DFT results

At the DFT-PBE level, LiAuSn(10-10) (P6$_3$/mmc, hexagonal) (t$_{film}$ = 12.3 Å) shows a surface energy γ of 0.90 J m-2. According to MACE-MPA-0+D3(BJ) (machine-learned potential), lithium tantalate(100) (Cmcm, orthorhombic) (t$_{film}$ = 9.9 Å) has a surface energy γ of 0.40 J m-2. At the PET-OMat-S (machine-learned potential) level, InGaAsP(010) (Pmc2$_1$, orthorhombic) (t$_{film}$ = 21.5 Å) shows a surface energy γ of 0.49 J m-2. According to BLYP, the (111) surface of VPt3 (Pm-3m) (4.5 Å film) (remark: doubtful: it includes the strain energy of another functional's geometry) has a surface energy γ of 1.07 J m-2. At the EAM (force field) level, AgCuAl(11-20) (P3m1, trigonal) (t$_{film}$ = 4.2 Å) shows a surface energy γ of 1.35 J m-2. According to DFT-PBEsol, tetragonal tungsten disilicide(001) (t$_{film}$ = 3.9 Å) has a surface energy γ of 2.70 J m-2. According to MACE-MPA-0 (machine-learned potential), WIrO$_4$(010) (Cmmm, orthorhombic) (t$_{film}$ = 13.3 Å) has a surface energy γ of 0.83 J m-2. At the MACE-MPA-0 (machine-learned potential) level, CsO$_3$Cl(100) (Pmn2$_1$, orthorhombic) (t$_{film}$ = 6.6 Å) shows a surface energy γ of 0.20 J m-2.